Calculated properties

Q: What does SevenNet-0+D3(BJ) (machine-learned potential) give for Ge2SiN4 [Imma, #74] (-3% isotropic strain within the (001) plane)?
A: The elastic strain energy is 20.55 meV/atom and the mean in-plane stress σ∥ (positive = tensile) is -12.18 GPa.

Task: estimate the PET-MAD-S 1.6 (machine-learned potential) result for Si2CGe [Pmn21, #31] ((001) biaxial strain, ε∥ = +1.5%, ε⊥ = 0).
Answer: elastic strain energy 6.552 meV/atom and mean in-plane stress σ∥ (positive = tensile) 4.559 GPa

Q: What does MACE-MPA-0+D3(BJ) (machine-learned potential) give for lanthanum lutetium oxide (LaLuO3) [P3m1, #156] (+3% isotropic strain within the (0001) plane)?
A: The elastic strain energy is 18.02 meV/atom and the mean in-plane stress σ∥ (positive = tensile) is 6.427 GPa.

Q: What does DFT-PBEsol give for InGa2As3 [I-4m2] (-1.6% biaxial strain in the (001) plane)?
A: The elastic strain energy is 4.074 meV/atom and the mean in-plane stress σ∥ (positive = tensile) is -1.639 GPa.

Q: What does PET-OMat-S (machine-learned potential) give for Ni2AgSn [Fm-3m, #225] (+2.4% isotropic strain within the (110) plane)?
A: The elastic strain energy is 9.768 meV/atom and the mean in-plane stress σ∥ (positive = tensile) is 4.146 GPa.

Q: What does SevenNet-l3i5 (machine-learned potential) give for Mg4GeSiO8 [P3m1, #156] ((10-10) biaxial strain, ε∥ = +2.25%, ε⊥ = 0)?
A: The elastic strain energy is 9.859 meV/atom and the mean in-plane stress σ∥ (positive = tensile) is 5.984 GPa.

Task: estimate the MACE-MPA-0 (machine-learned potential) result for Ag3In3SnSb [Pmm2, #25] (uniaxially strained by +2.4% along [010]) (remark: doubtful: it relaxed to a cell whose proportions differ from the given one's by over 8%).
Answer: elastic strain energy 0.677 meV/atom and stress along the uniaxial loading direction (positive for tension) 0.321 GPa

Task: estimate the SevenNet-0 (machine-learned potential) result for Ti3MoSi2C6 [C2] (-2% biaxial strain in the (001) plane).
Answer: elastic strain energy 5.014 meV/atom and mean in-plane stress σ∥ (positive = tensile) -3.311 GPa

Q: What does MACE-MPA-0 (machine-learned potential) give for NbW2Mo2 [Fmm2, #42] (+1.5% isotropic strain within the (001) plane)?
A: The elastic strain energy is 10.04 meV/atom and the mean in-plane stress σ∥ (positive = tensile) is 6.362 GPa.

Q: What does DFT-PBEsol give for a sheet of Bi3Sb3SeS2Te6 (-1.6% biaxial strain in its plane)?
A: The elastic strain energy is 4.371 meV/atom and the mean normal membrane stress (tension positive) is -1.360 N/m.

Task: estimate the DFT (LDA) result for Li6MgCl8 [Fm-3m, #225] (-1.5% isotropic strain within the (110) plane).
Answer: elastic strain energy 2.301 meV/atom and mean in-plane stress σ∥ (positive = tensile) -1.218 GPa

Q: What does CHGNet 0.3.0 (machine-learned potential) give for theta-alumina (-0.8% isotropic strain within the (001) plane)?
A: The elastic strain energy is 1.077 meV/atom and the mean in-plane stress σ∥ (positive = tensile) is -2.207 GPa.

Task: estimate the DFT (LDA) result for cesium tin(IV) iodide double perovskite (uniaxially strained by +2% along [001]).
Answer: elastic strain energy 0.468 meV/atom and stress along the uniaxial loading direction (positive for tension) 0.245 GPa

Q: What does PET-MAD-S 1.6 (machine-learned potential) give for beryllium (Be) [P63/mmc, #194] (-1.6% isotropic strain within the (0001) plane)?
A: The elastic strain energy is 4.196 meV/atom and the mean in-plane stress σ∥ (positive = tensile) is -5.383 GPa.

Task: estimate the DFT-PBE result for FeSbAs [Pmn21, #31] (+0.5% isotropic strain within the (001) plane).
Answer: elastic strain energy 0.748 meV/atom and mean in-plane stress σ∥ (positive = tensile) 1.402 GPa

Q: What does DFT-PBE give for ScInGa2O6 [R3, #146] (+2.4% isotropic strain within the (0001) plane)?
A: The elastic strain energy is 13.53 meV/atom and the mean in-plane stress σ∥ (positive = tensile) is 8.025 GPa.

Task: estimate the DFT (r2SCAN) result for KAlRu2O6 [Imm2, #44] ((001) biaxial strain, ε∥ = +1%, ε⊥ = 0).
Answer: elastic strain energy 2.462 meV/atom and mean in-plane stress σ∥ (positive = tensile) 4.043 GPa

Q: What does Stillinger-Weber (force field) give for Zn2SeTe [P3m1, #156] (strained +1.5% in shear between [11-20] and [1-100])?
A: The elastic strain energy is 0.629 meV/atom and the shear stress component is 0.506 GPa.

Q: What does DFT-PBEsol give for HfZr2TiO8 [P-42m, #111] (uniaxially strained by -1.5% along [001])?
A: The elastic strain energy is 2.703 meV/atom and the stress along the uniaxial loading direction (positive for tension) is -5.186 GPa.

Task: estimate the PET-OMAD-S (machine-learned potential) result for TiMoN2 [P63/mmc, #194] (+2% isotropic strain within the (0001) plane).
Answer: elastic strain energy 14.15 meV/atom and mean in-plane stress σ∥ (positive = tensile) 11.34 GPa

Task: estimate the PET-OMat-S (machine-learned potential) result for Ta3Nb3C2N4 [Pm] (-0.5% biaxial strain in the (010) plane).
Answer: elastic strain energy 1.213 meV/atom and mean in-plane stress σ∥ (positive = tensile) -3.129 GPa

Q: What does DFT-PBE give for GeSiO4 [I-4, #82] (uniaxially strained by -2% along [100])?
A: The elastic strain energy is 1.421 meV/atom and the stress along the uniaxial loading direction (positive for tension) is -1.076 GPa.

Task: estimate the PET-OMAD-S (machine-learned potential) result for Cr2VWMn4 [R-3m, #166] ((0001) biaxial strain, ε∥ = +2.25%, ε⊥ = 0).
Answer: elastic strain energy 19.22 meV/atom and mean in-plane stress σ∥ (positive = tensile) 11.31 GPa

Task: estimate the PET-OMat-S (machine-learned potential) result for Hf2ZrMoN4 [P3m1, #156] (strained +2.4% in shear between [1-100] and [0001]).
Answer: elastic strain energy 2.411 meV/atom and shear stress component 2.709 GPa

Q: What does DFT (LDA) give for Al2SeS [Pmn21] (-1.6% uniaxial strain along [100]) (remark: doubtful: it relaxed to a cell whose proportions differ from the given one's by over 8%)?
A: The elastic strain energy is 1.728 meV/atom and the stress along the uniaxial loading direction (positive for tension) is -1.502 GPa.

Task: estimate the PET-OMAD-S (machine-learned potential) result for Sn3PtS8 [R-3m, #166] (+0.8% isotropic strain within the (0001) plane).
Answer: elastic strain energy 0.704 meV/atom and mean in-plane stress σ∥ (positive = tensile) 0.614 GPa

Q: What does DFT-PBEsol give for InGa2As2Sb [I-4m2, #119] (strained +3.6% in shear between [110] and [001])?
A: The elastic strain energy is 4.298 meV/atom and the shear stress component is 1.455 GPa.

Q: What does rev-vdW-DF2 give for WMoTe4 [P-6m2, #187] (-1.5% isotropic strain within the (0001) plane)?
A: The elastic strain energy is 5.617 meV/atom and the mean in-plane stress σ∥ (positive = tensile) is -2.384 GPa.

Q: What does PET-OMat-S (machine-learned potential) give for NbTi3Ge4 [Pmmm, #47] (strained +4.5% in shear between [100] and [001])?
A: The elastic strain energy is 14.65 meV/atom and the shear stress component is 6.392 GPa.

Q: What does DFT-PBEsol give for MgCdZn8O10 [P3m1] (+1% uniaxial strain along [1-100])?
A: The elastic strain energy is 0.379 meV/atom and the stress along the uniaxial loading direction (positive for tension) is 1.092 GPa.

Q: What does CHGNet 0.3.0+D3(BJ) (machine-learned potential) give for Cd2SeSO8 [Amm2] (+1.6% biaxial strain in the (001) plane)?
A: The elastic strain energy is 2.398 meV/atom and the mean in-plane stress σ∥ (positive = tensile) is 1.651 GPa.

Task: estimate the rigid-ion Morse (force field) result for MgZn3O4 [I-42m, #121] ((001) biaxial strain, ε∥ = +3%, ε⊥ = 0).
Answer: elastic strain energy 17.99 meV/atom and mean in-plane stress σ∥ (positive = tensile) 7.592 GPa